Computed values

With PBEsol on HSE06 geometries, we obtain for Ta on Hf's site next to Zr on Hf's site in monoclinic HfO2 (space group P21/c) (charge 0, spin 1/2, about C1 symmetry, nucleus: Hf with 7 O at 2.04 to 2.25 Å, 3.44 Å from the atom with the most spin) a Voronoi spin population of the atom of 0.017 electrons.

Calculations on the N2H4* → NH2NH* + H* step on the (10-15) facet of Ru precovered with 1.2 DMBD per nm² (1.69 nm² cell, dmbd: 2,3-dimethylbutadiene) with optB88-vdW//rev-vdW-DF2 (remark: the same calculation in rev-vdW-DF2 missed its lab check on clean surfaces' barriers) yield an E_TS − E_IS, with the adsorbed reactant as initial state of 0.66 eV and an activation energy of the reverse reaction from the separately adsorbed products of 1.18 eV.

With rev-vdW-DF2, we obtain for the reaction SiBr2I* → SiBr2* + I* on Sc/Si-terminated ScSi(010) (axes c < a < b) (remark: not checked against measurements) a ΔE_rxn (species adsorbed separately) of -1.32 eV.

With HSE, we obtain for the (Ti_Hf + P_Si) complex in HfSiO4 (space group I41/amd) (charge 0, spin 1/2, about C2v symmetry, nucleus: O with 1 Si at 1.62 Å, 1 Hf at 2.10 Å and 1 Ti at 2.14 Å, 2.14 Å from the atom with the most spin, mean of 2 alike) an isotropic hyperfine interaction with the oxygen-17 nucleus of 1.95 MHz, an anisotropic part b of the ¹⁷O hyperfine interaction (A∥ = a_iso + 2b) of -1.63 MHz and a Voronoi spin population of the atom of 0.009 electrons.

With r²SCAN, we obtain for interstitially incorporated Ta in amorphous Ta50Si20N30 (largest interstitial voids as initial sites, relaxed, arithmetic mean over sites) (remark: this method missed its lab check; a learned potential made the glass; other atoms move most in some hops; some hops don't start from their lowest state; an estimate, as the glass settled further at some sites; single hops understate the barrier to diffusion) a saddle-point solution energy of the lowest-barrier hop vs. bulk Ta of 2.00 eV.

Calculations on the (V_P + C_P) complex in InP (charge +2, atom: P with 4 In at 2.49 to 2.61 Å, 4.2 Å from the defect) with r2SCAN ΔSCF (remark: such values missed their lab check, which had only other elements; one k-point can split like atoms by about 0.3 eV) yield a P 2p core-level shift relative to the perfect crystal of 0.62 eV, an initial-state contribution to the P 2p core-level shift relative to the perfect crystal of 0.64 eV and a final-state relaxation contribution to the P 2p BE shift from the perfect-lattice value of -0.02 eV.

Calculations on an H atom (neighbours Zn at 1.62 Å (which has 3 O), In at 2.12 Å (4 O); nearest O at 2.73 and 2.83 Å) at an O vacancy holding two H (charge 0; as two H on metals; the missing O was bonded to 2 In and 2 Zn; nearest metals Zn at 1.9 Å, In at 2.4 Å, Zn at 2.6 Å, In at 2.8 Å and Zn at 3.0 Å) in amorphous In-Zn-O with In:Zn = 1:2 with r²SCAN (remark: such values missed their lab check, which had only other elements; a learned potential made the glass) yield a ²H quadrupolar coupling constant (C_Q) of 0.049 MHz and an asymmetry η_Q of the quadrupole coupling tensor of 0.51.

Calculations on (Nd, Al) co-substituted perovskite SrTiO3 (3 Nd on Sr sites and 3 Al on Ti sites per 8 formula units) (one SQS realization, zero-stress geometry, s.g. P1, a ≤ b ≤ c in pseudocubic notation) with r2SCAN+rVV10 (remark: not checked against measurements; omits the quantum motion that keeps real SrTiO3 non-polar; includes local shifts around the defects) yield a mean Ti polar displacement along the a axis of 0.001 Å, a mean polar off-centring of titanium along the b axis of 0.003 Å and an avg. Ti polar shift ∥ c of 0.008 Å.

With HSE, we obtain for the (V_O + Sc_Zr) complex in m-ZrO2 (charge +2, spin 1/2, on the O site with 3 Zr at a mean 2.09 Å, about C1 symmetry, nucleus: Zr with 7 O at 2.05 to 2.36 Å, 2.36 Å from the atom with the most spin) (remark: the isotropic part lacks core polarization) a ⁹¹Zr anisotropic hyperfine coupling constant b (A∥ = a + 2b) of -0.65 MHz.

With RPBE//rev-vdW-DF2, we obtain for the reaction Si(CH3)(N(C(CH3)(NCH3))(CH3))* → Me-amd* + SiCH3* on Co(0001) (Me-amd: N,N'-dimethylacetamidinate) (remark: not checked against measurements) a ΔE_rxn (species adsorbed separately) of -0.19 eV.

Calculations on N on C's site next to Si on C's site in 4H-SiC (space group P63mc) (4H polytype, charge 0, spin 1/2, on the hexagonal site of C and the quasi-cubic site of C, about Cs symmetry, nucleus: C with 4 Si at 1.85 to 1.89 Å, 1.87 Å from the atom with the most spin, mean of 2 alike) with PBEsol on HSE06 geometries (remark: this charge is never the stable one) yield a carbon-13 contact hyperfine coupling of 17.6 MHz, an anisotropic ¹³C HFC A_aniso (A∥ = A_iso + 2A_aniso) of 1.97 MHz and a Voronoi spin population of the atom of 0.028 electrons.

Calculations on an IrSi(010) slab (space group Pnma) (MnP-type structure, axes b < a < c, 16.3 Å slab, relaxed in the 1×1 cell, cut between atomic planes 1.63 Å apart, with Ir and Si outermost on both sides, for the Ir atom 0.10 Å below the outermost atom) with r²SCAN (remark: r2SCAN probably overstates the clean faces' magnetism) yield an atomic displacement along the outward surface normal from the bulk-truncated position of -0.19 Å, an in-plane displacement from the bulk position of 0.10 Å, a q_Bader of -1.31 e and a shortest iridium-silicon distance of 2.31 Å.

Calculations on Ar trapped at a vacancy of N in Ti2N (space group P42/mnm) with PBEsol on rescaled r2SCAN geometries (remark: not checked against measurements) yield a log10 of the vacancy-to-host-atom ratio at which half of the argon is trapped at 100 °C of -18.7, a log10 of the vacancy-to-host-atom ratio at which half of the argon is trapped at 400 °C of -10.2 and a log10 of the vacancy-to-host-atom ratio at which half of the argon is trapped at 800 °C of -6.3.

Calculations on the point defect Mn_Ga in Al7GaN8 (space group Cm) (alloy with an ordered atomic arrangement) with HSE (remark: less sure for a partly filled d or f shell; the host's gap may be too narrow; this method missed its lab check) yield a (2+/1+) CTL above the VBM of 0.68 eV, a (2+/1+) CTL below the CBM of 4.55 eV, a (1+/0) CTL above the VBM of 1.24 eV, a (1+/0) CTL below the CBM of 3.99 eV, a (0/1−) CTL above the VBM of 2.23 eV and a (0/1−) CTL below the CBM of 3.00 eV.

With r2SCAN on HSE06 geometries, we obtain for the (Si_La + N_O) complex in hexagonal La2O3 (charge +3, spin 1/2, on the O site with 4 La at a mean 2.39 Å, about C1 symmetry, nucleus: O with 1 Si at 1.64 Å and 3 La at 2.43 to 2.59 Å, 2.75 Å from the atom with the most spin) an e²qQ/h for ¹⁷O of -2.10 MHz and a Voronoi spin population of the atom of 0.017 electrons.

Calculations on Te-doped InSb (F-43m, 4.5×10²⁰ cm⁻³, 3.12% of Sb sites substituted) (periodic impurity array (q = 0), undoped r2SCAN+rVV10 latt. params., w/o SOC) with LAK on r2SCAN geometries (remark: the same calculation in HSE06 missed its lab check) yield a calculated energy gap change due to doping, between the band edges of host character of -0.009 eV.

Calculations on the point defect Br_N in Al3YN4 (space group Cm) (ordered alloy, Wyckoff position 2a, coordinated by 4 Al at an average distance of 2.02 Å) with HSE (remark: a further charge may be stable; a lower state may be missing) yield a q_max (stable charge states) of 2 e and a q_min (lowest stable charge state) of 0.00 e.

Calculations on Os_i diffusion in Mo2N (space group I41/amd) with PBEsol on r2SCAN geometries (remark: not checked against measurements; the host's order may not be its lowest; the perfect host can distort, which makes this less sure; a lower, disordered structure isn't counted) yield a migration barrier in all three dimensions of 1.05 eV and a solution energy at the highest saddle point, relative to bulk Os of 7.54 eV.

With LAK on r2SCAN geometries, we obtain for an O atom (bonded to 3 In and 1 Ga; to 1 In and 2 Ga without the defect; 3.60 Å from the defect) at interstitial H (charge -1; as a hydroxyl; nearest metals Ga at 2.5 Å, In at 2.5 Å, In at 2.7 Å, In at 2.7 Å and In at 2.8 Å) in amorphous In-Ga oxide (In:Ga = 1:1) (remark: such values missed their lab check; a learned potential made the glass; it may ionize in a larger cell; metals trap two of the electrons, and in HSE06 such forms are almost never as stable as charge +1; includes a lasting rearrangement of the glass) a C_Q(¹⁷O) of -2.64 MHz.

With HSE06 on r2SCAN geometries, we obtain for an H atom (neighbours In at 1.79 Å (which has 4 O), Zn at 1.88 Å (3 O); nearest O at 2.38 and 2.39 Å) at an O vacancy holding one H (charge -1; as H on metal; the missing O was bonded to 1 In, 2 Ga and 1 Zn; nearest metals Ga at 1.6 Å, Ga at 1.6 Å, Zn at 2.1 Å, In at 2.1 Å and In at 3.7 Å) in amorphous phase of In-Ga-Zn-O with 2:1:1 cation stoichiometry (remark: such values missed their lab check, which had only other elements; a learned potential made the glass; it may ionize in a larger cell; metals trap two of the electrons, and in HSE06 such forms are almost never as stable as charge +1) a ²H quadrupolar coupling constant (C_Q) of 0.071 MHz and an asymmetry η_Q of the quadrupole coupling tensor of 0.09.

With r2SCAN with semicore states, we obtain for an O atom (bonded to 1 In, 1 Ga and 2 Zn at 1.88 to 2.25 Å) in amorphous phase of In-Ga-Zn-O with 5:1:3 cation stoichiometry (defect-free, melt-quenched sample 6) (remark: such values missed their lab check; a learned potential made the glass) a C_Q(¹⁷O) of -2.71 MHz.

Calculations on the reaction 2 Ni(iPr-dad)2(g) + SiHCl3(g) + 13 H2(g) → Ni2Si(s) + 16 C2H4(g) + 3 HCl(g) + 8 NH3(g) (iPr-dad: 1,4-diisopropyl-1,4-diazabutadiene) with r2SCAN+rVV10//rev-vdW-DF2 (remark: this method missed its lab check, putting depositions too far uphill) yield a ΔE_elec of reaction of 6.85 eV, a reaction free energy at 200 °C with each gas at 1 bar of -2.89 eV, a reaction free energy at 300 °C with each gas at 1 bar of -5.07 eV and a reaction free energy at 400 °C with each gas at 1 bar of -7.19 eV.

Calculations on an O atom (neighbours Ga at 1.88 Å (which has 5 O), Zn at 1.95 Å (4 O), In at 2.11 Å (6 O); 2.21 Å from the defect) at an O vacancy (charge +2; the missing O was bonded to 1 In and 2 Ga; nearest metals Ga at 2.1 Å, Ga at 2.2 Å, In at 2.8 Å, In at 3.4 Å and In at 3.5 Å) in amorphous phase of In-Ga-Zn-O with 3:1:1 cation stoichiometry with HSE06 ΔSCF on r2SCAN geometries (remark: not checked against measurements; a learned potential made the glass; without the cell's charged background, about 0.2 eV higher per unit of positive charge) yield an O 1s BE shift vs. mean O BE of the defect-free film of -0.13 eV.

Calculations on F on O's site next to N on O's site in θ-Al2O3 (space group C2/m) (charge +1, spin 1/2, on the O site with 3 Al at a mean 1.83 Å and the O site with 3 Al at a mean 1.79 Å, about C1 symmetry, nucleus: Al with 3 O at 1.75 to 1.79 Å and 1 N at 1.84 Å, 1.84 Å from the atom with the most spin) with HSE (remark: the isotropic part lacks core polarization) yield a ²⁷Al Fermi contact coupling A_iso of -32.6 MHz and a ²⁷Al anisotropic hyperfine constant b (A∥ = a + 2b) of 0.78 MHz.